Computed values

Crystal  Space group  experimental value  Method  Theoretical band gap Eg [eV]
Al2Te3  C2/c  Al2Te3 (phase not stated): band gap = 2.5 eV  HSE06 hybrid DFT  0.00